First-principles data

bulk diffusion of Ti in Rh by r²SCAN (remark: this method missed its lab check) -> relative stability of substitutional Ti (energy above the lowest-energy Ti state there) 0.00 eV, energy difference between the substitutional Ti–vacancy pair on Rh sites and the most stable state of Ti there 1.72 eV
amorphous AlOF, ligand transfer F* + AlCl(CH3)2 → Cl* + AlF(CH3)2, which hands Cl to a top Al atom (originally bonded to 4 F and 2 O), 1.39 nm² cell by HSE06-D3(BJ)//r²SCAN+rVV10 (remark: r2SCAN+rVV10 missed its lab check on barriers; a higher saddle may lie on the way; a lower path may exist; a more strongly bound state lies off this path; one site of one small amorphous model; the barrier may be largely the molecule's release from another site; the starting site has a lower form) -> effective activation energy E$_{a}$,eff (largest uphill climb from any state to a later one, desorption included) 2.17 eV
zinc-blende CdTe, silver substituting for cadmium adjacent to chlorine substituting for tellurium, charge 0, atom: Cl with 3 Cd at 2.75 to 2.76 Å, part of the defect by r²SCAN ΔSCF (remark: such values missed their lab check, which had only other elements) -> Cl 2p XPS chemical shift vs. Cl on the Te site (q = +1) -0.28 eV, initial-state Cl 2p binding-energy shift with respect to the Cl_Te defect with charge +1 -0.37 eV, Cl 2p XPS shift due to final-state effects (referenced to chlorine substituting for tellurium in the +1 charge state) 0.09 eV
zinc-blende InP (space group F$\bar{4}$3m), antisite phosphorus on the indium sublattice, charge state +1, total spin 1/2, approximate point group C3v by r²SCAN on HSE06 geometries (remark: its structure isn't quite that of the measured centre) -> net unpaired spin on all indium atoms combined 0.12 electrons, net unpaired spin on all phosphorus atoms combined 0.88 electrons
a-In–Ga–Zn–O with cation ratio In:Ga:Zn = 2:3:1, O atom (neighbours Ga at 1.91 Å (which has 5 O), Zn at 1.95 Å (4 O), Zn at 1.98 Å (4 O), In at 2.20 Å (6 O)), quenched structure 3, no defects, broadening of 1 eV, energy axis shifted so the ZnO peak matches experiment by r²SCAN with half a core hole (remark: such values missed their lab check; a learned potential made the glass) -> X-ray absorption onset E$_{onset}$ at the O K edge (0.25 Mb criterion) 532.67 eV, centre of gravity of the oxygen K-edge X-ray absorption spectrum over 528–548 eV 538.96 eV, photon energy of the 1st of 2 absorption maxima at the oxygen K edge 535.6 eV, O K-edge absorption peak energy (2nd of 2 peaks) 537.9 eV
zinc-blende ZnS, scandium substituting for zinc by DD-RSH-CAM (remark: a further charge may be stable; this method missed its lab check) -> most positive thermodynamically stable charge state 1 e, q$_{min}$ (lowest stable charge state) 0.00 e
C (space group Fd-3m), Si on C's site next to interstitial H, net spin 1 μB at charge 0 and 0 μB at charge -1, in a metastable form at charge 0 by HISS (remark: the pair isn't bound at some charges; such values missed their lab check) -> photoluminescence linewidth at 0 K for recombination of a conduction-band electron with the defect in charge state 0 0.43 eV, full width at half maximum of the emission band at 0 K for hole capture at charge -1 0.47 eV
low-cristobalite SiO$_{2}$(101) (single-silanol coverage: 4.9 nm⁻²), gain peak (mostly the symmetric C-H stretch of CH3 bonded to C) in the infrared difference spectrum (after less before, reacting groups only, field normal to the surface, 20 cm-1 line width) of the step O-H* + Hf(NEt2)4 → O-Hf(NEt2)3* + HNEt2, cell area 1.6 nm² by r²SCAN+rVV10 (remark: not checked against measurements; the product may have lower forms) -> increase in infrared intensity per cell (equivalent single line of the same height) 37 km/mol